Calculated properties

formula & space group & method & rigidity modulus [GPa] & Young's modulus [GPa] \\
\hline
ordered Ta1.5Nb1.5Sn & R32 & DFT (r2SCAN) & 24 & 68 \\
Ba3V4O13 & C2/c & DFT-PBEsol & 15 & 41 \\